Calculated properties

formula	space group	case	functional	remark	result	expt.
CaFe2Si2	I4/mmm	-	DFT (r2SCAN)	-	net magnetic moment 0.0 μB per atom	-
tetragonal ZrNi₂Si₂ (1 0 3)	I4/mmm	-	DFT (r2SCAN)	-	adsorption energy of whole H2 in r2SCAN -0.43 eV	-
rhombohedral CaNiF₆	R-3	-	DD-r²SCANH	-	calculated band gap 7.0 eV	-
KCuZnS2	I-4m2	-	DFT (r2SCAN)	-	volume 20 Å³ per atom	-
rhombohedral TiV₂Ru₅Ge₂	R3m	-	DFT (r2SCAN)	the magnetic order is undecided	net magnetic moment 0.2 μB per atom	-
+1.6%-strained AlIn₃Sb₄	-	-	golden rule on k·p from HSE with spin-orbit coupling, exact exchange interpolated by composition	-	radiative coefficient B 1.41 10⁻¹⁰ cm³/s	-
vacancy (CN = 4 site) neighboring Ti and Mg (Y₂O₃ host, Δμ(O) = −2 eV)	-	-	hybrid DFT (HSE06)	-	depth of the first electron 2.21 eV; correlation energy U 0.495 eV; binding energy 2.01 eV	-
Cu3TaTe2Se2	Cmm2	(100) surface	r²SCAN+rVV10	-	semilocal ionisation energy 4.53 eV; semilocal electron affinity 3.26 eV	-
trigonal BaMg₂Sb₂	P-3m1	-	hybrid DFT (HSE06)	-	calculated least direct gap 2.15 eV	-
trigonal CaPb₂F₆	P-3	-	r²SCAN+rVV10	-	formation energy -3.1 eV per atom	-
crystal of GaAs with beryllium doping of 10^16.4 per cm³, thermally annealed at 400 °C following 750 °C growth at anion share 0.5 under hydrogen at 10^−1 bar	-	-	our DFT code (r²SCAN)	-	log10 of the holes per cm³ 16.39; supersaturation -1.48 eV	-
crystal of GaN with magnesium doping of 10^17 per cm³, thermally annealed at 800 °C following 1380 °C growth at anion share 1 under hydrogen at 10^−2 bar	-	-	VASP (PBEsol)	hydrogen from H2 or its compound with the anion, whichever gives it the lower chemical potential	acceptor level 0.218 eV	-
chlorargyrite (AgCl)	-	-	DFT (r2SCAN)	-	calculated band gap 1.5 eV	band gap = 3.25 eV (indirect)
orthorhombic Ag₂CrO₄	Fddd	-	r²SCAN+rVV10	-	density 5.87 g/cm³; energy above competing phases 16 meV/atom; cohesive energy 4.25 eV/atom	Ag2CrO4 (Pnma): density = 5.625 g/cm³ (298 K)
ThN2H2	P21/c	-	r²SCAN+rVV10	-	net magnetic moment 0.0 μB per atom	-
tetragonal La₄Lu (1 0 1)	I4/m	-	r²SCAN+rVV10	-	work function 2.9 eV	-
cubic LiCo₂Ge (1 1 0)	Fm-3m	-	PET-MAD	-	adsorption energy of whole NH3 by a learned potential, which relaxed the structures -0.55 eV	-
TlScSe2	P63/mmc	no spin	r²SCAN+rVV10	-	volume 26 Å³ per atom	-
GaAs containing 9×10¹⁴ Ge atoms/cm³ and strained by +0.36%	-	-	VASP (r²SCAN)	-	binding energy 27.4 meV; rms radius 3.57 nm; freeze-out temperature 58.3 K	-
cubic Co₂BeSi	Fm-3m	H interstitial	DFT (PBEsol)	-	binding energy of one added H atom -1.36 eV; volume that one added H atom takes up 3.5 Å³; change of the cell's net moment with one H atom added 0.00 μB	-
cubic BaMoO₃	-	-	DFT (r2SCAN)	-	density 7.01 g/cm³; energy above competing phases -33 meV/atom; cohesive energy 5.88 eV/atom; states at Fermi level 0.31 per eV per atom	density = 7.079 g/cm³ (perovskite type, X-ray cell volume)
Be-doped CuGaS₂ (10^19.6 cm⁻³) grown at 825 °C with an anion share of 1 and a Cu share of 1	-	-	our DFT code (r²SCAN)	-	log10 of the compensating charge per cm³ 16.76; supersaturation -0.369 eV	-
tetragonal KBiF₄	I4₁/amd	element: F, temperature: 800, vacancies: 0	PET-MAD corrected by r²SCAN, by classical dynamics	-	log10 of F's tracer diffusion coefficient (or its upper limit) at 800 K in the perfect crystal, in dynamics under a potential corrected by DFT -4.78 cm²/s; log ionic conductivity of F (or its upper limit) at 800 K in the perfect crystal 0.42 log₁₀ of S/cm; activation energy of F's diffusion in the perfect crystal, in dynamics under a potential corrected by DFT 0.21 eV	-
orthorhombic Tl₂UO₄	Cmce	-	hybrid DFT (HSE06)	-	calculated band gap 3.3 eV	-